Computed values

Compound & Space group & Method & Static dielectric constant κ \\
\hline
ordered W$_{0.25}$Mo$_{0.75}$Se$_{2}$ & #187 & r²SCAN and r²SCAN+rVV10 & 12.9 \\
CuInSnS$_{4}$ & #74 & r2SCAN meta-GGA & 14.1 \\
Li4MoO5 & P-1 & r2SCAN meta-GGA & 20.5 \\
ScSbO3 & R3m & r2SCAN meta-GGA & 11.6 \\